Relaxed structures from a DFT study of the aqueous cleavage of the Si-Si bond of Si(OH)3-SiH2PH2 (a cluster model of phosphorus-doped silicon) by water; 3 further explicit waters

They can include metastable forms and fragments. Learned potentials proposed many of the starting structures.

The reactants' complex (15 H, 7 O, 1 P and 2 Si atoms, singlet), relaxed in B3LYP-D4 in a continuum of water:
25
pbc="F F F"
O -1.273 0.161 -0.891
Si 0.161 -0.394 -1.462
O -0.022 -1.688 -2.475
O 1.081 -1.049 -0.264
Si 1.209 1.443 -2.469
P 1.416 3.049 -0.868
O -0.938 0.777 2.79
O -0.226 -3.042 1.186
O 1.575 0.628 1.735
O -2.188 -1.168 1.288
H -1.706 -0.324 -0.14
H -0.589 -1.581 -3.253
H 1.315 -0.438 0.497
H 0.46 1.918 -3.664
H 2.584 1.073 -2.9
H 1.845 4.094 -1.729
H 0.045 3.42 -0.88
H 0.681 0.723 2.155
H -0.98 0.554 3.732
H -0.387 -3.818 0.627
H 0.331 -2.443 0.637
H -3.095 -1.49 1.399
H 1.751 1.488 1.316
H -1.597 -1.965 1.301
H -1.452 0.07 2.333

The products' complex (15 H, 7 O, 1 P and 2 Si atoms, singlet), relaxed in B3LYP-D4 in a continuum of water:
25
pbc="F F F"
O 0.797 1.145 -0.632
Si 0.325 0.032 -1.762
O -0.6 0.681 -2.947
O 1.69 -0.549 -2.428
Si -3.473 0.221 0.775
P -2.001 1.933 0.991
O 2.27 -0.183 1.33
O 0.054 -1.846 1.405
O -0.644 -1.085 -1.086
O 3.6 -1.433 -0.738
H 0.068 1.547 -0.11
H -0.189 1.303 -3.566
H 2.421 -0.877 -1.837
H -2.856 -0.994 1.359
H -4.759 0.494 1.467
H -2.908 2.969 0.651
H -2.127 2.077 2.397
H 1.835 0.472 0.74
H 2.66 0.323 2.059
H -0.607 -1.523 2.036
H 0.849 -1.281 1.551
H -3.732 0.011 -0.67
H -0.429 -1.392 -0.165
H 4.468 -1.039 -0.915
H 3.287 -1.006 0.094

An intermediate (15 H, 7 O, 1 P and 2 Si atoms, singlet), relaxed in B3LYP-D4 in a continuum of water:
25
pbc="F F F"
O 1.989 -2.208 0.251
Si 0.616 -1.182 0.454
O 1.001 -0.574 1.979
O -0.479 -2.438 0.333
Si 0.954 0.202 -1.411
P -0.388 -0.614 -3.064
O -1.135 -0.128 0.784
O 1.343 2.128 2.441
O -1.043 2.528 1.196
O -3.103 -0.681 -0.996
H 2.844 -1.765 0.158
H 1.817 -0.965 2.328
H -0.051 -3.281 0.119
H 2.379 0.225 -1.847
H 0.527 1.612 -1.206
H 0.333 -1.82 -3.265
H 0.196 0.083 -4.154
H -1.879 -0.318 0.153
H -1.103 0.862 0.905
H 1.246 1.152 2.333
H 1.332 2.281 3.398
H -0.883 2.991 0.36
H -0.17 2.534 1.664
H -3.751 0.035 -1.086
H -2.593 -0.661 -1.829

An intermediate (15 H, 7 O, 1 P and 2 Si atoms, singlet), relaxed in B3LYP-D4 in a continuum of water:
25
pbc="F F F"
O -4.065 -0.647 0.943
Si -2.526 -0.402 0.447
O -2.672 0.701 -0.732
O -1.884 -1.834 0.026
Si 0.19 1.957 -1.708
P 1.454 0.097 -2.3
O 0.848 -2.149 -0.068
O 0.918 -0.621 1.997
O 2.441 1.328 1.383
O -1.557 0.169 1.675
H -4.235 -1.346 1.593
H 1.548 0.164 1.76
H 0.984 -1.293 1.231
H 0.624 2.959 -2.766
H 1.14 2.449 -0.617
H 0.794 -0.246 -3.508
H 2.642 0.571 -2.92
H 2.037 1.759 0.599
H 1.201 -1.595 -0.816
H -1.708 1.072 1.997
H 1.281 -3.016 -0.127
H -1.826 1.149 -1.07
H 3.311 1.018 1.081
H -0.909 -1.969 -0.047
H -0.03 -0.274 1.947

An intermediate (15 H, 7 O, 1 P and 2 Si atoms, singlet), relaxed in B3LYP-D4 in a continuum of water:
25
pbc="F F F"
O -0.995 1.125 -1.062
Si 0.714 1.314 -0.928
O 1.435 2.732 -1.516
O 0.854 0.558 -2.524
Si 2.003 -0.42 0.028
P 0.906 -2.401 -0.296
O -2.375 0.117 0.829
O -0.703 0.708 2.659
O -2.344 -2.444 0.499
O 0.469 2.032 0.703
H -1.256 0.765 -1.924
H -0.168 -0.044 2.96
H -2.407 -0.894 0.68
H 3.351 -0.519 -0.607
H 2.238 -0.369 1.501
H 1.133 -2.499 -1.692
H 1.943 -3.294 0.082
H -2.856 -2.748 -0.267
H -1.852 0.527 0.037
H -0.099 2.819 0.705
H -1.766 0.281 1.647
H 1.592 3.394 -0.827
H -1.402 -2.603 0.26
H 1.726 0.667 -2.928
H -0.14 1.193 1.98
